Computed values

hydroxylated (101) face of α-cristobalite SiO2 with 4.9 OH nm⁻² present as single silanols, band of the bend of OH bonded to Si (mixed with the Si-O stretch of OH bonded to Si; motion of the slab's own bonds; the 2nd highest in wavenumber of 3 such; one mode per cell) at the reacting site before the step Hf-O-H* + ZrCl4 → Hf-O-ZrCl3* + HCl (earlier: HfCl4 binds at O-H and loses Cl as HCl, then H2O replaces the grafted group's Cl with OH, releasing HCl (three times)), 1.6 nm² cell / r2SCAN+rVV10 (remark: such values missed their lab check in r2SCAN+rVV10) / harmonic frequency 987 cm-1